Calculated properties

When one N2 molecule in MgAl₂O₄ glass (at one cell's bottleneck, in a ring of 5 Al, 1 Mg and 6 O atoms, centred 1.71 Å from the nearest atom of the undisturbed glass, closest contact N to O 2.21 Å) is calculated with r2SCAN+rVV10 (remark: not checked against measurements; a learned potential made the glass; bonds of the glass change; the gas is partly an ion, which semilocal DFT favours; a lower path may be missing), the energy barrier for permeation from the gas phase to the highest saddle point on the most favourable path through the glass is 3.67 eV, the E_TS − E_min for diffusion (TS: highest point of the easiest path through the glass, min: lowest-energy site) is 3.02 eV and the zero-point energy correction to the permeation barrier is 0.07 eV.